{"formula": "underdense amorphous InGaZnO4 of density 5.53 g/cm³", "case": "O atom (bonded to 2 In and 2 Ga; 2.59 Å from the defect) at an O vacancy holding two H (charge 0; as two H on metals; the missing O was bonded to 2 In and 1 Zn; nearest metals In at 2.0 Å, Zn at 2.1 Å, In at 2.1 Å, Zn at 3.6 Å and Zn at 3.6 Å)", "xc": "r2SCAN", "remark": "such values missed their lab check; a learned potential made the glass", "¹⁷O quadrupole coupling constant (C_Q) [MHz]": -2.68, "EFG asymmetry parameter η": 0.88}